Calculated properties

Calculations on Ta₃Mo (Cmcm) (cell parameters taken from V₃Mo) with PBEsol+DMFT yield a highest long-lived on-site d-electron moment in the paramagnetic (PM) phase of 0.000 μB, a largest unscreened (instantaneous) d-shell local moment of 1.694 μB and a quasiparticle mass renormalisation of 1.017.
With PBEsol+DMFT, we obtain for Sr₂Fe₂OS₂Cl₂ (I4/mmm) a highest long-lived on-site d-electron moment in the paramagnetic (PM) phase of 3.831 μB and a largest unscreened (instantaneous) d-shell local moment of 3.855 μB.
With PBEsol+DMFT, we obtain for VWCN (Pmn2₁) a highest long-lived on-site d-electron moment in the paramagnetic (PM) phase of 0.000 μB, a largest unscreened (instantaneous) d-shell local moment of 1.708 μB and a quasiparticle mass renormalisation of 1.127.
Calculations on Mn2CoIn (F-43m) with PBEsol+DMFT (remark: not the ground state) yield a highest long-lived on-site d-electron moment in the paramagnetic (PM) phase of 3.591 μB and a largest unscreened (instantaneous) d-shell local moment of 3.740 μB.
Calculations on NiZrF₆ (Fm3̄m) with PBEsol+DMFT yield a highest long-lived on-site d-electron moment in the paramagnetic (PM) phase of 1.932 μB and a largest unscreened (instantaneous) d-shell local moment of 1.950 μB.
With PBEsol+DMFT, we obtain for Hf2NbC3 (P-3m1) a highest long-lived on-site d-electron moment in the paramagnetic (PM) phase of 0.067 μB, a largest unscreened (instantaneous) d-shell local moment of 1.647 μB and a quasiparticle mass renormalisation of 1.032.
Calculations on La3Fe6SiGe2 (C2/m) with PBEsol+DMFT yield a highest long-lived on-site d-electron moment in the paramagnetic (PM) phase of 1.278 μB, a largest unscreened (instantaneous) d-shell local moment of 2.084 μB and a quasiparticle mass renormalisation of 3.157.
Calculations on Co₃Ge (I4/mmm) with PBEsol+DMFT yield a highest long-lived on-site d-electron moment in the paramagnetic (PM) phase of 0.659 μB, a largest unscreened (instantaneous) d-shell local moment of 1.541 μB and a quasiparticle mass renormalisation of 1.882.
With PBEsol+DMFT, we obtain for NbIrSi (F4̄3m) (cell parameters taken from NbCoSi) a highest long-lived on-site d-electron moment in the paramagnetic (PM) phase of 0.043 μB and a largest unscreened (instantaneous) d-shell local moment of 1.679 μB.
With PBEsol+DMFT, we obtain for 2H-NbSe₂ (P6₃/mmc) a highest long-lived on-site d-electron moment in the paramagnetic (PM) phase of 0.283 μB, a largest unscreened (instantaneous) d-shell local moment of 1.712 μB and a quasiparticle mass renormalisation of 1.203.
With PBEsol+DMFT, we obtain for ZnHfPtPd (F4̄3m) (cell parameters taken from MgHfPtPd) a highest long-lived on-site d-electron moment in the paramagnetic (PM) phase of 0.010 μB, a largest unscreened (instantaneous) d-shell local moment of 0.729 μB and a quasiparticle mass renormalisation of 1.006.
Calculations on PdO2 (P63mc) with PBEsol+DMFT yield a highest long-lived on-site d-electron moment in the paramagnetic (PM) phase of 0.012 μB and a largest unscreened (instantaneous) d-shell local moment of 1.116 μB.
Calculations on YMn₂Al₂C (P4/mmm) with PBEsol+DMFT yield a highest long-lived on-site d-electron moment in the paramagnetic (PM) phase of 0.822 μB, a largest unscreened (instantaneous) d-shell local moment of 2.043 μB and a quasiparticle mass renormalisation of 2.034.
Calculations on Mn₂Pt₃Cu (P4/mmm) with PBEsol+DMFT yield a highest long-lived on-site d-electron moment in the paramagnetic (PM) phase of 3.757 μB and a largest unscreened (instantaneous) d-shell local moment of 3.889 μB.
With PBEsol+DMFT, we obtain for Y2RuAl (P4/mmm) a highest long-lived on-site d-electron moment in the paramagnetic (PM) phase of 0.068 μB, a largest unscreened (instantaneous) d-shell local moment of 1.462 μB and a quasiparticle mass renormalisation of 1.042.
With PBEsol+DMFT, we obtain for Ni₃PtAu₄ (R3̄m) a highest long-lived on-site d-electron moment in the paramagnetic (PM) phase of 0.614 μB, a largest unscreened (instantaneous) d-shell local moment of 1.033 μB and a quasiparticle mass renormalisation of 3.518.